Calculated properties

LAK on r²SCAN geometries gives an O atom (bonded to 2 In and 1 Ga; 2.70 Å from the defect) at interstitial H (charge +1; as a hydroxyl; nearest metals In at 2.6 Å, Ga at 2.7 Å, Zn at 2.7 Å, Zn at 2.8 Å and Ga at 3.0 Å) in non-crystalline InGaZnO4 (remark: such values missed their lab check; a learned potential made the glass) an electric quadrupole coupling constant C_Q of the O-17 nucleus of 4.53 MHz.